First-principles data

Q: What does r2SCAN+rVV10 give for adsorbed BF3 on bare W(110) (adsorbed without dissociation, 0.88/nm²)?
A: The shortest bond from adsorbate B to surface W is 2.45 Å, the shortest bond from adsorbate F to surface W is 2.33 Å and the largest change in B-F bond length on adsorption is 0.102 Å.